Calculated properties

crystal & space group & case & functional & remark & result \\
\hline
damiaoite (PtIn$_{2}$) & - & (111)-plane biaxial strain: -1.2% & r²SCAN & - & DOS near E$_{F}$ (about ±0.2 eV) 0.361 states/eV per atom; avg. Fermi velocity v$_{F}$ 11.89 10⁵ m/s; total energy per atom referenced to zero strain 3.073 meV/atom; half-trace of the in-plane stress tensor (compression negative) -1.726 GPa \\
Ti$_{3}$MoN$_{4}$ & P$\bar{6}$m2, no. 187 & at the lattice parameters of W$_{3}$MoN$_{4}$ & HISS+SOC & - & DOS near E$_{F}$ (about ±0.2 eV) 0.247 states/eV per atom \\
Pb$_{4}$GeSn$_{3}$ & Amm2, no. 38 & (010)-plane biaxial strain: -1.6% & r2SCAN+SOC & - & DOS near E$_{F}$ (about ±0.2 eV) 0.117 states/eV per atom; total energy per atom referenced to zero strain 3.960 meV/atom; half-trace of the in-plane stress tensor (compression negative) -1.094 GPa \\
RuPtGa$_{2}$ & P4/mmm, no. 123 & - & PBEsol+SOC & - & DOS near E$_{F}$ (about ±0.2 eV) 0.297 states/eV per atom \\
VRh & Pm$\bar{3}$m, no. 221 & - & GGA-PBEsol & - & DOS near E$_{F}$ (about ±0.2 eV) 1.535 states/eV per atom; avg. Fermi velocity v$_{F}$ 2.944 10⁵ m/s; spin polarization near the Fermi level 50.03 %; highest spin moment of any atom 1.209 Bohr magnetons \\
WCo$_{2}$Ni & P4/mmm, no. 123 & - & HSE & doubtful: the average over energy may be far from the value at the Fermi level itself, and can even change the other way & DOS near E$_{F}$ (about ±0.2 eV) 0.270 states/eV per atom \\
Lu2WMo & P4mm & on the lattice of Sc2WMo & r2SCAN+SOC & - & DOS near E$_{F}$ (about ±0.2 eV) 0.700 states/eV per atom; avg. Fermi velocity v$_{F}$ 3.793 10⁵ m/s \\
Sc$_{3}$InB$_{4}$ & Pmmm, no. 47 & - & r2SCAN+SOC & - & DOS near E$_{F}$ (about ±0.2 eV) 0.350 states/eV per atom \\
Ta$_{2}$Mo$_{2}$CN & Pm, no. 6 & - & GGA-PBEsol & - & DOS near E$_{F}$ (about ±0.2 eV) 0.409 states/eV per atom; Hill shear modulus 143.8 GPa; isotropic Young's modulus in the Voigt–Reuss–Hill (VRH) scheme 368.7 GPa; Drude plasma energy ħω_p averaged over directions 5.145 eV; bulk resistivity × MFP, directional mean 11.16 10⁻¹⁶ Ω m²; ν$_{VRH}$ 0.282 \\
Ti$_{5}$WZn$_{2}$ & I4/mmm, no. 139 & - & vdW-DF3-opt1 & - & DOS near E$_{F}$ (about ±0.2 eV) 1.376 states/eV per atom \\
MgCuAl & Imma, no. 74 & P = 5 GPa & optB88-vdW & - & DOS near E$_{F}$ (about ±0.2 eV) 0.227 states/eV per atom \\
RuAl$_{7}$ & Cmmm, no. 65 & - & r²SCAN & - & DOS near E$_{F}$ (about ±0.2 eV) 0.459 states/eV per atom; Hill shear modulus 46.45 GPa; isotropic Young's modulus in the Voigt–Reuss–Hill (VRH) scheme 123.9 GPa; ν$_{VRH}$ 0.334; isotropic aggregate V$_{P}$ 6.795 km/s; transverse sound velocity v$_{t}$ of the polycrystalline aggregate 3.395 km/s \\
Nb$_{6}$Cu$_{3}$Ag & Amm2, no. 38 & - & GGA-PBEsol & - & DOS near E$_{F}$ (about ±0.2 eV) 0.613 states/eV per atom \\
Ag2ZnSn & Cmmm & - & PBEsol+SOC & - & DOS near E$_{F}$ (about ±0.2 eV) 0.318 states/eV per atom \\
Al$_{2}$LaPtGa & I4mm, no. 107 & - & GGA-PBEsol & - & DOS near E$_{F}$ (about ±0.2 eV) 0.495 states/eV per atom; Hill shear modulus 49.33 GPa; isotropic Young's modulus in the Voigt–Reuss–Hill (VRH) scheme 127.2 GPa; elastic stiffness coefficient c$_{11}$ 164.5 GPa; elastic stiffness coefficient c$_{12}$ 48.95 GPa; elastic stiffness coefficient c$_{13}$ 78.54 GPa \\
Ir2PdGa3 & P4/mmm & +3% shear strain between [100] and [001] & SCAN & - & DOS near E$_{F}$ (about ±0.2 eV) 0.215 states/eV per atom \\
BaSrSb$_{2}$As$_{2}$ & Pm, no. 6 & - & LDA+U & doubtful & DOS near E$_{F}$ (about ±0.2 eV) 0.301 states/eV per atom \\
CsCl-type PdIn & - & +1.5% uniaxial deformation along [111] & LAK & - & DOS near E$_{F}$ (about ±0.2 eV) 0.330 states/eV per atom; avg. Fermi velocity v$_{F}$ 10.79 10⁵ m/s; total energy per atom referenced to zero strain 1.172 meV/atom; σ$_{uniaxial}$ (tensile > 0) 1.710 GPa \\
CuP & Cmcm, no. 63 & - & r²SCAN & doubtful & DOS near E$_{F}$ (about ±0.2 eV) 0.389 states/eV per atom; avg. Fermi velocity v$_{F}$ 6.994 10⁵ m/s \\
TiIr$_{7}$ & Fm$\bar{3}$m, no. 225 & - & HISS+SOC & - & DOS near E$_{F}$ (about ±0.2 eV) 0.609 states/eV per atom \\
platinum silicide (PtSi) & C2/m, no. 12 & - & HSE & - & DOS near E$_{F}$ (about ±0.2 eV) 0.244 states/eV per atom; avg. Fermi velocity v$_{F}$ 12.58 10⁵ m/s \\
LaRh$_{3}$Al$_{2}$ & P6/mmm, no. 191 & at the lattice parameters of LaAg$_{3}$Al$_{2}$ & HSE & doubtful & DOS near E$_{F}$ (about ±0.2 eV) 0.514 states/eV per atom \\
Sc2Mg & Cmcm & - & GGA-PBEsol & - & DOS near E$_{F}$ (about ±0.2 eV) 1.383 states/eV per atom \\
WAg$_{5}$ & R32, no. 155 & - & LDA & doubtful: the cells may be in different spin or electronic states, so their differences needn't come from the stated change & DOS near E$_{F}$ (about ±0.2 eV) 1.008 states/eV per atom \\